PBEsol run on ordered Ba0.5Sr0.5TiO3 (space group Amm2, orthorhombic) finished: longest distance from Ti to its first shell of neighbours = 2.079 Å
PBEsol run on HfTi3O8 (space group C222) finished: longest distance from Ti to its first shell of neighbours = 2.054 Å